Q: What does PET-OMat-S (machine-learned potential) give for Co incorporated on the Cr sublattice in SrCrNiP$_{2}$ in No. 119 (1 of 5 replaced)?
A: The energy of substitution is -0.2 eV.

Q: What does HSE06 give for P substituting for Se (next to 3 Cu and 1 Ge) in orthorhombic Cu2GeSe3 in Imm2 (1 in 15)?
A: The energy of substitution is 1.2 eV.

Task: estimate the HSE06 result for Sn incorporated on the As sublattice in ordered ScP$_{0.5}$As$_{0.5}$ in No. 123 (1 of 8 replaced) (remark: doubtful: it includes the strain energy of another functional's geometry).
Answer: energy of substitution 3.2 eV

Task: estimate the MACE-MPA-0 (machine-learned potential) result for Fe incorporated on the Si sublattice (site 3 of 3) in 6H-carborundum in No. 186 (1 of 24 replaced).
Answer: energy of substitution 2.8 eV

Q: What does r2SCAN give for Fe incorporated on the Mo sublattice in TiMoCoAl in No. 216 (1 of 8 replaced)?
A: The energy of substitution is -0.4 eV.

Task: estimate the r2SCAN result for Ag substituting for Hg in MgHgTe2 in Pmn21 (1 in 8).
Answer: energy of substitution 0.8 eV

Task: estimate the PET-MAD-S 1.6 (machine-learned potential) result for Si incorporated on the C sublattice (next to 6 Nb) in TaNb$_{2}$MoC$_{2}$ in No. 156 (1 of 8 replaced).
Answer: energy of substitution 3.4 eV

Q: What does HSE06 give for S incorporated on the O sublattice (next to 2 Te) in calcium tellurate (CaTeO$_{4}$) in No. 60 (1 of 32 replaced) (remark: doubtful)?
A: The energy of substitution is 3.1 eV.

Q: What does r2SCAN give for vanadium incorporated on the W sublattice (site 1 of 2) in ordered W$_{1.5}$Mo$_{1.5}$Al in No. 25 (1 of 12 replaced)?
A: The energy of substitution is -0.4 eV.

Q: What does HSE06 give for Al incorporated on the B sublattice in Sc$_{2}$Rh$_{4}$Pt$_{2}$B in No. 139 (1 of 4 replaced)?
A: The energy of substitution is 2.2 eV.

Q: What does PBEsol give for In incorporated on the Ag sublattice in chalcopyrite silver aluminum ditelluride (1 of 8 replaced)?
A: The energy of substitution is 1.3 eV.

Task: estimate the PBEsol result for O incorporated on the N sublattice in Sr$_{3}$MgN in No. 221 (1 of 8 replaced) (remark: doubtful).
Answer: energy of substitution -4.0 eV

Q: What does HSE06 give for S incorporated on the N sublattice (site 1 of 4) in Hf$_{4}$ZrCN$_{4}$ in No. 107 (1 of 20 replaced) (remark: doubtful: it includes the strain energy of another functional's geometry)?
A: The energy of substitution is 2.5 eV.

Task: estimate the r2SCAN+SOC result for Pb substituting for Si in La2Ru2GeSi in P4mm (1 in 4).
Answer: energy of substitution 1.5 eV

Q: What does SevenNet-l3i5+D3(BJ) (machine-learned potential) give for As incorporated on the Se sublattice (site 2 of 5) in ordered SnS$_{0.75}$Se$_{1.25}$ in No. 156 (1 of 15 replaced)?
A: The energy of substitution is 1.0 eV.

Task: estimate the r2SCAN result for Mg incorporated on the In sublattice in Ca$_{2}$Zn$_{2}$In in No. 127 (1 of 6 replaced).
Answer: energy of substitution 0.7 eV